Calculated properties

When Co3 Fe1 Mn1 Ni3 [No. 99] (under biaxial strain of +2.25% in the (001) plane) is calculated with DFT-PBEsol, the lattice constant a is 3.562 Å, the c-axis length is 6.786 Å, the density ρ is 8.944 g/cm³, the average distance from each atom to its closest neighbor is 2.442 Å, the minimum first-shell coordination distance d_min of Co is 2.418 Å and the longest Co–neighbour distance in the first coordination sphere is 2.518 Å.